r²SCAN predicts that tetragonal Co-Pd-Pt compound Co₂Pd₉Pt [P4/mmm] has a net magnetization of 0.62 μ_B/atom.

r2SCAN+rVV10 gives KLaPuBr6 [P-31c] a mean atomic volume of 38.0 Å^3/atom.

r²SCAN predicts that trigonal rubidium actinium plutonium oxide (Rb₃AcPu₂O₉) [P3̄m1] has an energy offset ΔE to the next same-spin valence band of 0.81 eV.

r²SCAN gives hexagonal Ca-Mg-In compound Ca₂Mg₆In₃ [P6̄2m] a main component V_zz of the EFG tensor at Ca of -0.08 ×10²¹ V/m², a calcium electric field gradient (EFG) asymmetry parameter of 0.00, a magnitude of the Ca quadrupole coupling constant of 0.080 MHz, a highest NQR transition frequency for Ca of 0.017 MHz, a main component V_zz of the EFG tensor at In of 6.26 ×10²¹ V/m² and an indium electric field gradient (EFG) asymmetry parameter of 0.39.